AgHg₂InSe₄ (silver mercury indium selenide) (I-42m)
functional: rev-vdW-DF2
shear modulus (Hill average): 11.28 GPa
Young's modulus (Hill average): 31.29 GPa
elastic constant C11: 54.51 GPa
elastic constant C12: 42.30 GPa
elastic constant C13: 41.77 GPa
elastic constant C33: 53.54 GPa

CaPdGa2Si (Imm2)
functional: PET-OMat-S (machine-learned potential)
shear modulus (Hill average): 30.00 GPa
Young's modulus (Hill average): 79.20 GPa
Poisson's ratio (Hill average): 0.320
longitudinal speed of sound in a polycrystal: 4.514 km/s
transverse speed of sound in a polycrystal: 2.322 km/s
elastic Debye temperature: 291.4 K

As1 Ba1 Cu2 P1 (I4mm)
functional: PET-OMAD-S (machine-learned potential)
shear modulus (Hill average): 17.20 GPa
Young's modulus (Hill average): 46.79 GPa
elastic constant C11: 137.2 GPa
elastic constant C12: 26.66 GPa
elastic constant C13: 60.45 GPa
elastic constant C33: 50.59 GPa

BaBTe3 (P1)
functional: DFT (PBEsol)
shear modulus (Hill average): 8.06 GPa
Young's modulus (Hill average): 21.47 GPa
Poisson's ratio (Hill average): 0.331
longitudinal speed of sound in a polycrystal: 2.490 km/s
transverse speed of sound in a polycrystal: 1.250 km/s

Ac1 Cs2 La1 S3 Se1 (Pm)
functional: DFT (PBEsol)
shear modulus (Hill average): 19.87 GPa
Young's modulus (Hill average): 50.55 GPa
highest zone-centre vibration of the computed cell: 232.1 cm⁻¹
energy of mixing from Cs2AcLaS4 and Cs2AcLaSe4 in the P2/m structure: 1.174 meV/atom
Poisson's ratio (Hill average): 0.272
longitudinal speed of sound in a polycrystal: 3.563 km/s

CaBi₂ZrO₆ (calcium bismuth zirconium oxide) (R-3)
functional: MACE-MPA-0 (machine-learned potential)
shear modulus (Hill average): 45.50 GPa
Young's modulus (Hill average): 116.2 GPa
elastic constant C11: 161.8 GPa
elastic constant C12: 77.36 GPa
elastic constant C13: 40.41 GPa
elastic constant C33: 146.6 GPa

BaSr3Ag4In4 (Pm)
functional: PET-OMat-S (machine-learned potential)
shear modulus (Hill average): 12.31 GPa
Young's modulus (Hill average): 33.12 GPa
Poisson's ratio (Hill average): 0.345
longitudinal speed of sound in a polycrystal: 2.918 km/s
transverse speed of sound in a polycrystal: 1.419 km/s
elastic Debye temperature: 154.1 K

Na₂YAgI₆ (sodium yttrium silver iodide) (R3)
functional: MACE-MPA-0 (machine-learned potential)
shear modulus (Hill average): 3.50 GPa
Young's modulus (Hill average): 9.34 GPa
elastic constant C11: 19.05 GPa
elastic constant C12: 10.48 GPa
elastic constant C13: 5.54 GPa
elastic constant C33: 10.21 GPa

SiTe₂ (silicon ditelluride) (I-42d)
functional: DFT (r2SCAN)
shear modulus (Hill average): 11.53 GPa
Young's modulus (Hill average): 28.35 GPa
elastic constant C11: 34.82 GPa
elastic constant C12: -0.81 GPa
elastic constant C13: 16.56 GPa

ScBrI2 (C2/m)
functional: PET-OMAD-S+D3(BJ) (machine-learned potential)
shear modulus (Hill average): 15.40 GPa
Young's modulus (Hill average): 38.18 GPa
Poisson's ratio (Hill average): 0.239

ordered HfTe₀.₂₅Se₀.₇₅ (C2)
functional: PET-OMat-S (machine-learned potential)
shear modulus (Hill average): 68.86 GPa
Young's modulus (Hill average): 174.6 GPa
highest zone-centre vibration of the computed cell: 223.4 cm⁻¹
energy of mixing from HfSe and HfTe in the I41md structure: 38.00 meV/atom
Poisson's ratio (Hill average): 0.268
longitudinal speed of sound in a polycrystal: 4.468 km/s

Cs₂NaAlBr₆ (cesium sodium aluminum bromide) (Fm-3m)
functional: DFT (PBEsol)
shear modulus (Hill average): 10.87 GPa
Young's modulus (Hill average): 27.44 GPa
elastic constant C11: 36.93 GPa
elastic constant C12: 10.42 GPa
elastic constant C44: 9.51 GPa
highest zone-centre vibration of the computed cell: 286.6 cm⁻¹

Zr₂TiCu intermetallic (P4/mmm)
functional: PET-OMat-S (machine-learned potential)
shear modulus (Hill average): 44.14 GPa
Young's modulus (Hill average): 115.7 GPa
elastic constant C11: 161.0 GPa
elastic constant C12: 61.33 GPa
elastic constant C13: 84.31 GPa
elastic constant C33: 134.7 GPa

Ti₃NbGa₂N₂ (titanium niobium gallium nitride) (P3m1)
functional: MACE-MPA-0 (machine-learned potential)
shear modulus (Hill average): 95.50 GPa
Young's modulus (Hill average): 239.3 GPa
elastic constant C11: 275.5 GPa
elastic constant C12: 90.93 GPa
elastic constant C13: 107.6 GPa
elastic constant C33: 291.6 GPa

CaMgSn intermetallic (Pnma)
functional: PET-OMAD-S (machine-learned potential)
shear modulus (Hill average): 27.19 GPa
Young's modulus (Hill average): 66.65 GPa
Poisson's ratio (Hill average): 0.226
longitudinal speed of sound in a polycrystal: 4.456 km/s
transverse speed of sound in a polycrystal: 2.652 km/s
elastic Debye temperature: 294.3 K

Hf₃Mo₂Pd intermetallic (P4/mmm)
functional: PET-MAD-S 1.6 (machine-learned potential)
shear modulus (Hill average): 46.86 GPa
Young's modulus (Hill average): 126.6 GPa
elastic constant C11: 198.7 GPa
elastic constant C12: 127.5 GPa
elastic constant C13: 102.8 GPa
elastic constant C33: 212.3 GPa

Mn2P (P4/nmm)
functional: PET-OMat-S (machine-learned potential)
remark: not the ground state
shear modulus (Hill average): 56.95 GPa
Young's modulus (Hill average): 136.7 GPa
elastic constant C11: 128.8 GPa
elastic constant C12: 80.83 GPa
elastic constant C13: 23.12 GPa
elastic constant C33: 173.2 GPa

SnSi₅ (tin silicide) (I-4m2)
functional: PET-OMAD-S (machine-learned potential)
shear modulus (Hill average): 37.81 GPa
Young's modulus (Hill average): 97.36 GPa
elastic constant C11: 135.9 GPa
elastic constant C12: 38.06 GPa
elastic constant C13: 57.11 GPa
elastic constant C33: 111.2 GPa

MgGeAs₂ (magnesium germanium arsenide) (I-42d)
functional: PET-OMAD-S (machine-learned potential)
shear modulus (Hill average): 24.57 GPa
Young's modulus (Hill average): 64.15 GPa
elastic constant C11: 82.32 GPa
elastic constant C12: 45.52 GPa
elastic constant C13: 43.42 GPa
elastic constant C33: 68.18 GPa

Hg6 S5 Se1 (Pmm2)
functional: PET-MAD-S 1.6 (machine-learned potential)
shear modulus (Hill average): 12.22 GPa
Young's modulus (Hill average): 34.01 GPa
Poisson's ratio (Hill average): 0.392
longitudinal speed of sound in a polycrystal: 3.030 km/s
transverse speed of sound in a polycrystal: 1.279 km/s
elastic Debye temperature: 144.0 K

Zn₄IrCu intermetallic (I4/mmm)
functional: PET-OMat-S (machine-learned potential)
shear modulus (Hill average): 46.06 GPa
Young's modulus (Hill average): 119.7 GPa
Poisson's ratio (Hill average): 0.299

BaAuP (barium gold phosphide) (I4₁md)
functional: PET-OMat-S (machine-learned potential)
shear modulus (Hill average): 28.55 GPa
Young's modulus (Hill average): 74.14 GPa
elastic constant C11: 95.46 GPa
elastic constant C12: 39.40 GPa
elastic constant C13: 40.64 GPa
elastic constant C33: 123.7 GPa

YZrBi intermetallic (P4/nmm)
functional: SevenNet-0 (machine-learned potential)
shear modulus (Hill average): 16.74 GPa
Young's modulus (Hill average): 46.47 GPa
elastic constant C11: 85.21 GPa
elastic constant C12: 73.50 GPa
elastic constant C13: 54.69 GPa
elastic constant C33: 88.49 GPa

Sr2HfTe4 (Pbam)
functional: PET-OMat-S (machine-learned potential)
shear modulus (Hill average): 16.43 GPa
Young's modulus (Hill average): 42.29 GPa
Poisson's ratio (Hill average): 0.287
longitudinal speed of sound in a polycrystal: 3.092 km/s
transverse speed of sound in a polycrystal: 1.690 km/s
elastic Debye temperature: 170.5 K